Simulation summary

Y3AsP2 [P-3m1] / hybrid DFT (HSE06) / theoretical band gap 0.00 eV
Mo₂W₃Ta₂ [R3̄m] / DFT (r2SCAN) / mean Bader basin volume (Ta) 14.6 Å³ / mean Bader basin volume (W) 17.6 Å³ / mean Bader basin volume (Mo) 16.1 Å³
Ir₃PdBa₂O₁₂ [R3̄m] / DFT (r2SCAN) / mean Bader basin volume (Ba) 26.6 Å³ / mean Bader basin volume (Pd) 11.5 Å³ / mean Bader basin volume (Ir) 11.0 Å³ / mean Bader basin volume (O) 12.3 Å³
C10H26IKN2O6 [P-1] / r2SCAN+rVV10 / electrons per atom (filled shells, N 2p) 2.4 / band centre from the valence band top (filled shells, N 2p) -6.40 eV / electrons per atom (filled shells, H 1s) 0.6 / band centre from the valence band top (filled shells, H 1s) -5.67 eV / electrons per atom (filled shells, I 5p) 5.7 / band centre from the valence band top (filled shells, I 5p) -0.09 eV